{"compound": "Ag3TeSe", "space_group": "R-3m", "method": "r²SCAN+rVV10", "interband ε2 (3 eV)": 7.9, "interband ε2 (5 eV)": 7.5}
{"compound": "AuK2I", "space_group": "P2_1/m", "method": "r²SCAN+rVV10", "mean Bader basin volume (K) [Å³]": 22.7, "mean Bader basin volume (Au) [Å³]": 42.8, "mean Bader basin volume (I) [Å³]": 57.4}
{"compound": "LaTcSi", "space_group": "P4/nmm", "method": "r2SCAN", "mean Bader basin volume (La) [Å³]": 25.6, "mean Bader basin volume (Tc) [Å³]": 18.9, "mean Bader basin volume (Si) [Å³]": 21.4}
{"compound": "YSeO3Br", "space_group": "Pnma", "method": "r2SCAN", "volume [Å³/atom]": 19}
{"compound": "CdMgCaCl6", "space_group": "P-31c", "method": "r²SCAN+rVV10 shifted to the HSE06 gap", "onset of direct absorption at 1 per μm [eV]": 5.88, "calculated onset above band gap [eV]": 0.07, "onset of direct absorption at 10 per μm [eV]": 6.26, "direct absorption at 589 nm [per μm]": 0.00, "efficiency of an ideal solar cell 0.5 μm thick by direct absorption [%]": 0.0}
{"compound": "C12H10ClN3O4", "space_group": "P-1", "method": "r²SCAN+rVV10", "nearest neighbours (C–C) [Å]": 1.38, "nearest neighbours (C–Cl) [Å]": 1.73}
{"compound": "Ba3Ge4", "space_group": "Cmmm", "method": "r2SCAN", "mean Bader basin volume (Ba) [Å³]": 30.2, "mean Bader basin volume (Ge) [Å³]": 32.6}
{"compound": "At2Cl", "space_group": "C2", "method": "r²SCAN+rVV10", "nearest neighbours (At–Cl) [Å]": 2.64, "nearest neighbours (At–At) [Å]": 3.01}